{"compound": "Ti4GeN3", "space_group": "P63/mmc", "system": "(10-10) surface", "method": "r2SCAN meta-GGA", "work function [eV]": 3.12}
{"compound": "(210) Ba6Sn2NH surface", "space_group": "Fm-3m", "method": "r2SCAN meta-GGA", "work function [eV]": 2.26}
{"compound": "(105) Sc3SbTe2 surface", "space_group": "Immm", "method": "r²SCAN+rVV10", "work function [eV]": 3.32}
{"compound": "RbBa3O2", "space_group": "Cmcm", "system": "(100) surface", "method": "r2SCAN meta-GGA", "work function [eV]": 2.30}
{"compound": "CaFeO3 (calcium ferrate(IV))", "space_group": "Pnma", "system": "(001) surface plane", "method": "r2SCAN meta-GGA", "work function [eV]": 5.71}
{"compound": "(31-1) Sc2Mo2C3 surface", "space_group": "C2/m", "method": "r2SCAN meta-GGA", "work function [eV]": 3.84}
{"compound": "(110) Sr2Ir surface", "space_group": "Fm-3m", "method": "r2SCAN meta-GGA", "work function [eV]": 2.48}
{"compound": "TaSi2 (tantalum disilicide)", "space_group": "I4/mmm", "system": "(102) surface plane", "method": "r2SCAN meta-GGA", "work function [eV]": 4.63, "experiment": "TaSi2 (P6222): work function 4.71 eV (298 K)"}
{"compound": "VSi2", "space_group": "F222", "system": "(001) surface", "method": "r2SCAN meta-GGA", "work function [eV]": 4.21, "experiment": "VSi2 (P6222): work function 3.2 eV (298 K)"}
{"compound": "(100) Ba4ZnGaN4 surface", "space_group": "Cmmm", "method": "r²SCAN+rVV10", "work function [eV]": 1.89}
{"compound": "(331) Ti2WRe surface", "space_group": "Fm-3m", "method": "DFT (PBEsol)", "work function [eV]": 4.40}
{"compound": "Sr2AuTe", "space_group": "Cmcm", "system": "(101) surface", "method": "r²SCAN+rVV10", "work function [eV]": 2.66}